Simulation summary

compound, symmetry, system, functional, density of states within about 0.2 eV of the Fermi level [states/eV per atom]
TaRu₂Al(110) surface, "P4/mmm, no. 123", 6.5 Å film, LDA, 0.759